Calculated properties

crystal	symmetry	case	functional	surface energy [J/m2]
Hg$_2$Mg (111)	I4/mmm, No. 139	-	PBEsol	0.59
PbSe3	P21/m	(102) surface	r2SCAN+rVV10	0.25